## antipolar Hf0.5Zr0.5O2 (Pbca, No. 61) with 6.25% N occupancy of the anion positions and 3.12% of the O positions unoccupied to compensate, stress-free, Hf16Zr16O58N4 SQS supercell, one configuration
r2SCAN+rVV10 results
remark: not checked against measurements
energy difference from the polar Pca2_1 phase, E − E(Pca2_1): 4.5 meV per formula unit

## the gas-phase dissociative electron attachment e⁻ + Ge(OH)(Me-amd) → Ge(OH) + Me-amd⁻, Me-amd: N,N'-dimethylacetamidinato
PBE0-D3(BJ)//ωB97X-D3(BJ) results
remark: not checked against measurements
thermochemical threshold E_th(0 K): 2.03 eV

## surface reaction CHCHC_ads → CHC_ads + CH_ads on tetragonal MoSi2(112), Si termination
optB88-vdW//rev-vdW-DF2 results
remark: not checked against measurements; the surface itself rearranges
surface reaction energy ΔE, each adsorbate in its own cell: 0.08 eV

## Al on Mo's site in free-standing monolayer 2H-MoS2
hybrid DFT (HSE06) results
remark: such sites, shapes and spins missed their lab check
total spin magnetisation (q = -2): 1 μB
distance from Al to the nearest S atom, charge state q = -2: 2.35 Å
Bader charge of the Al atom in charge state -2: 2.38 e

## amorphous InGaZnO4 of low density (4.75 g/cm³), O atom (bonded to 2 In and 1 Zn at 1.94 to 2.07 Å), defect-free, quenched sample 5
DFT (r2SCAN) results
remark: such values missed their lab check; a learned potential made the glass; the sign means little, as η is near 1
¹⁷O quadrupole coupling constant (C_Q): 5.61 MHz
η_Q: 0.98

## gas-phase reaction PdMe2(cod) → PdMe(cod) + Me, cod: 1,5-cyclooctadiene
ωB97M(2)//PBE0-D3(BJ) results
remark: not checked against measurements
bond dissociation enthalpy, ΔH_298: 251.6 kJ mol⁻¹

## N at a subsurface interstitial site of Si-terminated tetragonal WSi2(112), 1.2 N atoms/nm², lowest-energy site 2.15–4.3 Å below the surface
BEEF-vdW on rescaled rev-vdW-DF2 geometries results
remark: the same calculation in rev-vdW-DF2 missed its lab check on pure metals
energy change on absorbing one nitrogen atom from NH3 gas, leaving 3/2 H2 in the gas phase (negative if energy is released): 2.94 eV
energy relative to adsorbed N: 2.98 eV

## polar orthorhombic (Pca21) ZrO2 with Si on 6.25% of the cation sites, (111) film at +1% biaxial strain, one quasi-random Zr30Si2O64 cell
r2SCAN+rVV10 results
remark: the polar phase is strongly distorted
CN_eff(Si): 4.5
d_mean(Si), bond length: 1.718 Å
CN_eff(Zr): 6.4
d_mean(Zr), bond length: 2.134 Å
CN_eff(O): 3.0
d_mean(O), bond length: 2.083 Å